Calculations on the recoil ejection of AlF from the surface of initially clean α-Al$_{2}$O$_{3}$(0001) after substitution of O by 2 F (5.1 nm⁻²) (kick along the outward normal to the group AlF as a whole with ligands that it shared with its neighbours, which has 2 Al-O, 2 Al-F and 1 F-Al bonds to the surface and whose Al lies 1.70 Å below the highest atom, 1.37 nm² cell at 0 K, one trajectory after a recoil of 16.07 eV, the departing fragment being the kicked atoms with any ligands that hung on them, less any that have broken away) with r2SCAN molecular dynamics yield a decelerating force on the departing fragment at 76.22 fs of 1.19 eV/Å, a decelerating force on the departing fragment at 92.31 fs of 2.30 eV/Å, a decelerating force on the departing fragment at 114.27 fs of 2.53 eV/Å and a decelerating force on the departing fragment at 153.56 fs of 1.30 eV/Å.